DFT results

With scalar-relativistic ωB97M-V, we obtain for a single gas-phase pair of neutral Kr and Rb atoms (lowest state identified, spin-unrestricted SCF) (remark: unlike r2SCAN's) a N_α − N_β at R = 1.2 Å of 1 and a N_α − N_β at R = 1.3 Å of 1. With scalar-relativistic r²SCAN, we obtain for a single gas-phase pair of neutral Ru and Bi atoms (lowest state identified, spin-unrestricted SCF) a N_α − N_β at R = 1.5 Å of 1, a N_α − N_β at R = 1.6 Å of 1, a N_α − N_β at R = 1.8 Å of 1 and a N_α − N_β at R = 2 Å of 1. With scalar-relativistic LDA, we obtain for an isolated pair of neutral Zn and Sr atoms (lowest electronic state found, spin-unrestricted) (remark: unlike r2SCAN's) a N_α − N_β at R = 0.25 Å of 0.00, a N_α − N_β at R = 2.4 Å of 0.00 and a N_α − N_β at R = 2.6 Å of 0.00. With scalar-relativistic r²SCAN, we obtain for a single gas-phase pair of neutral Cu and Ge atoms (lowest state identified, spin-unrestricted SCF) a N_α − N_β at R = 1.3 Å of 3, a N_α − N_β at R = 1.4 Å of 3, a N_α − N_β at R = 1.5 Å of 1, a N_α − N_β at R = 1.6 Å of 1, a N_α − N_β at R = 1.8 Å of 1 and a N_α − N_β at R = 2 Å of 1. Calculations on a single gas-phase pair of neutral Cs and Hf atoms (lowest state identified, spin-unrestricted SCF) with scalar-relativistic PBE0 (remark: unlike r2SCAN's) yield a N_α − N_β at R = 0.5 Å of 3 and a N_α − N_β at R = 1.3 Å of 5. With scalar-relativistic r²SCAN, we obtain for a single gas-phase pair of neutral Cr and Fe atoms (lowest state identified, spin-unrestricted SCF) a N_α − N_β at R = 1.3 Å of 2, a N_α − N_β at R = 1.4 Å of 2 and a N_α − N_β at R = 1.5 Å of 2. Calculations on a single gas-phase pair of neutral Cd and Hf atoms (lowest state identified, spin-unrestricted SCF) with scalar-relativistic Hartree-Fock (remark: unlike r2SCAN's) yield a N_α − N_β at R = 0.7 Å of 6, a N_α − N_β at R = 2.2 Å of 4 and a N_α − N_β at R = 2.4 Å of 4. With scalar-relativistic r²SCAN, we obtain for a single gas-phase pair of neutral B and Cd atoms (lowest state identified, spin-unrestricted SCF) a N_α − N_β at R = 0.4 Å of 1, a N_α − N_β at R = 0.45 Å of 1, a N_α − N_β at R = 0.5 Å of 3, a N_α − N_β at R = 0.6 Å of 1, a N_α − N_β at R = 0.7 Å of 1 and a N_α − N_β at R = 0.8 Å of 1.